Calculated properties

AgNbPd₁₄ (P4/mmm)
functional: DFT (r2SCAN)
⟨V_Bader⟩(Nb): 12.4 Å3
⟨V_Bader⟩(Pd): 15.4 Å3
⟨V_Bader⟩(Ag): 14.6 Å3

B₆CdHfO₁₈Sr₆ (R3̄)
functional: DFT (r2SCAN)
⟨V_Bader⟩(Sr): 16.5 Å3
⟨V_Bader⟩(Cd): 14.5 Å3
⟨V_Bader⟩(Hf): 9.6 Å3
⟨V_Bader⟩(B): 1.5 Å3
⟨V_Bader⟩(O): 15.0 Å3

AgBr₅CaK₂ (Cmc2₁)
functional: r²SCAN+rVV10
⟨V_Bader⟩(K): 21.6 Å3
⟨V_Bader⟩(Ag): 23.3 Å3
⟨V_Bader⟩(Ca): 13.9 Å3
⟨V_Bader⟩(Br): 38.9 Å3

Cd₆O₈Pd (Fm3̄m)
functional: DFT (r2SCAN)
⟨V_Bader⟩(Cd): 14.5 Å3
⟨V_Bader⟩(Pd): 10.7 Å3
⟨V_Bader⟩(O): 12.8 Å3

Bi₄SnY₅ (I4/m)
functional: r²SCAN+rVV10
⟨V_Bader⟩(Y): 17.5 Å3
⟨V_Bader⟩(Sn): 43.7 Å3
⟨V_Bader⟩(Bi): 44.3 Å3

Al₃NiRu₂ (Cmmm)
functional: DFT (r2SCAN)
⟨V_Bader⟩(Ni): 15.7 Å3
⟨V_Bader⟩(Ru): 22.8 Å3
⟨V_Bader⟩(Al): 5.1 Å3

Cl₅PaRb (C2/c)
functional: r²SCAN+rVV10
⟨V_Bader⟩(Rb): 29.1 Å3
⟨V_Bader⟩(Pa): 19.9 Å3
⟨V_Bader⟩(Cl): 34.1 Å3

BaTi2As2O (P4/mmm)
functional: DFT (r2SCAN)
⟨V_Bader⟩(Ba): 26.9 Å3
⟨V_Bader⟩(Ti): 10.0 Å3
⟨V_Bader⟩(As): 30.9 Å3
⟨V_Bader⟩(O): 12.4 Å3

Ba₃O₉TiWZn (P6₃mc)
functional: DFT (r2SCAN)
⟨V_Bader⟩(Ba): 22.1 Å3
⟨V_Bader⟩(Zn): 8.7 Å3
⟨V_Bader⟩(Ti): 6.9 Å3
⟨V_Bader⟩(W): 8.4 Å3
⟨V_Bader⟩(O): 13.0 Å3

GaNbO₄ (I4̄)
functional: r²SCAN+rVV10
⟨V_Bader⟩(Ga): 9.1 Å3
⟨V_Bader⟩(Nb): 12.0 Å3
⟨V_Bader⟩(O): 20.1 Å3

BaPt2Zn3 (P6/mmm)
functional: DFT (r2SCAN)
⟨V_Bader⟩(Ba): 25.5 Å3
⟨V_Bader⟩(Pt): 23.3 Å3
⟨V_Bader⟩(Zn): 15.1 Å3

CrLi₂O₇P₂ (P2₁)
functional: r²SCAN+U
⟨V_Bader⟩(Li): 3.3 Å3
⟨V_Bader⟩(Cr): 11.8 Å3
⟨V_Bader⟩(P): 2.8 Å3
⟨V_Bader⟩(O): 17.1 Å3

Au₃Bi₄Sm₃ (I4̄3d)
functional: r²SCAN+rVV10
⟨V_Bader⟩(Sm): 19.8 Å3
⟨V_Bader⟩(Au): 25.8 Å3
⟨V_Bader⟩(Bi): 30.9 Å3

RuN2 (Pnnm)
functional: DFT (r2SCAN)
⟨V_Bader⟩(Ru): 11.2 Å3
⟨V_Bader⟩(N): 7.8 Å3

IrMg₁₃ (C2/m)
functional: DFT (r2SCAN)
⟨V_Bader⟩(Mg): 15.7 Å3
⟨V_Bader⟩(Ir): 82.0 Å3

Al₅MnRu₆ (Cmmm)
functional: DFT (r2SCAN)
⟨V_Bader⟩(Mn): 9.8 Å3
⟨V_Bader⟩(Ru): 20.7 Å3
⟨V_Bader⟩(Al): 5.0 Å3

AgPdPt₂Sc₄ (R3̄m)
functional: DFT (r2SCAN)
⟨V_Bader⟩(Sc): 10.7 Å3
⟨V_Bader⟩(Pd): 23.3 Å3
⟨V_Bader⟩(Pt): 28.4 Å3
⟨V_Bader⟩(Ag): 22.6 Å3

AlCu₂S₄Zn (I4̄2m)
functional: DFT (r2SCAN)
⟨V_Bader⟩(Cu): 13.3 Å3
⟨V_Bader⟩(Zn): 12.8 Å3
⟨V_Bader⟩(Al): 5.3 Å3
⟨V_Bader⟩(S): 25.8 Å3

Pd₂Si₃ (P6₃/mmc)
functional: DFT (r2SCAN)
⟨V_Bader⟩(Pd): 18.2 Å3
⟨V_Bader⟩(Si): 14.1 Å3

FePdPt (C2/c)
functional: DFT (r2SCAN)
⟨V_Bader⟩(Fe): 10.4 Å3
⟨V_Bader⟩(Pd): 15.0 Å3
⟨V_Bader⟩(Pt): 17.6 Å3

AgF₆Zn₂ (C2/m)
functional: DFT (r2SCAN)
⟨V_Bader⟩(Ag): 15.4 Å3
⟨V_Bader⟩(Zn): 8.5 Å3
⟨V_Bader⟩(F): 13.5 Å3

Li2MnTiO4 (I-4m2)
functional: r²SCAN+U
⟨V_Bader⟩(Li): 3.0 Å3
⟨V_Bader⟩(Mn): 9.4 Å3
⟨V_Bader⟩(Ti): 6.9 Å3
⟨V_Bader⟩(O): 13.6 Å3

Ba₃O₉W₂ (R3̄c)
functional: DFT (r2SCAN)
⟨V_Bader⟩(Ba): 22.9 Å3
⟨V_Bader⟩(W): 8.8 Å3
⟨V_Bader⟩(O): 13.6 Å3

Rb2CaHgBr6 (P21/c)
functional: r²SCAN+rVV10
⟨V_Bader⟩(Rb): 28.6 Å3
⟨V_Bader⟩(Ca): 13.6 Å3
⟨V_Bader⟩(Hg): 20.8 Å3
⟨V_Bader⟩(Br): 39.9 Å3

B₂CoF₈ (C2/c)
functional: r²SCAN+U+rVV10
⟨V_Bader⟩(Co): 10.1 Å3
⟨V_Bader⟩(B): 1.0 Å3
⟨V_Bader⟩(F): 14.0 Å3

Fe2Rh3Zn (P4/mmm)
functional: DFT (r2SCAN)
⟨V_Bader⟩(Fe): 10.1 Å3
⟨V_Bader⟩(Rh): 16.4 Å3
⟨V_Bader⟩(Zn): 10.8 Å3

FeMn₃P₄ (Pm)
functional: DFT (r2SCAN)
⟨V_Bader⟩(Mn): 9.4 Å3
⟨V_Bader⟩(Fe): 9.7 Å3
⟨V_Bader⟩(P): 14.7 Å3

CuNiPt₂Ti₂Zn₂ (P4̄m2)
functional: DFT (r2SCAN)
⟨V_Bader⟩(Ti): 9.3 Å3
⟨V_Bader⟩(Ni): 13.4 Å3
⟨V_Bader⟩(Pt): 21.4 Å3
⟨V_Bader⟩(Cu): 13.3 Å3
⟨V_Bader⟩(Zn): 11.6 Å3

MgNi₆Sn₆ (P6/mmm)
functional: DFT (r2SCAN)
⟨V_Bader⟩(Mg): 6.4 Å3
⟨V_Bader⟩(Ni): 13.4 Å3
⟨V_Bader⟩(Sn): 20.7 Å3

B₂BaLaO₆ (R3̄)
functional: DFT (r2SCAN)
⟨V_Bader⟩(Ba): 25.5 Å3
⟨V_Bader⟩(La): 19.2 Å3
⟨V_Bader⟩(B): 1.7 Å3
⟨V_Bader⟩(O): 18.1 Å3

Bi₄O₁₁V₂ (P2/c)
functional: DFT (r2SCAN)
⟨V_Bader⟩(Bi): 18.2 Å3
⟨V_Bader⟩(V): 7.4 Å3
⟨V_Bader⟩(O): 14.4 Å3

As₄Ca₂MnRh₃ (P4̄m2)
functional: DFT (r2SCAN)
⟨V_Bader⟩(Ca): 13.6 Å3
⟨V_Bader⟩(Mn): 13.5 Å3
⟨V_Bader⟩(Rh): 20.1 Å3
⟨V_Bader⟩(As): 20.5 Å3